Crystal	Case	Functional	Remark	Result
amorphous Ga-Zn oxide (Ga:Zn = 2:1)	O atom (bonded to 2 Ga and 1 Zn; 2.94 Å from the defect) at an O vacancy holding one H (charge +1; as H on metal; the missing O was bonded to 2 Ga and 1 Zn; nearest metals Ga at 1.8 Å, Zn at 2.0 Å, Ga at 2.5 Å, Zn at 3.1 Å and Ga at 3.3 Å)	r²SCAN	such values missed their lab check; a learned potential made the glass	quadrupole coupling C_Q of ¹⁷O 6.00 MHz; field-gradient asymmetry η 0.19
single iridium atom on the (110) face of molybdenum	-	r²SCAN+rVV10	-	distance to the nearest Mo atom (at its lowest site) 2.42 Å; height above the clean surface's outermost atom (at its lowest site) 1.80 Å; Bader charge (at its lowest site) -0.86 e; magnitude of its Hirshfeld spin moment (at its lowest site) 0.00 μB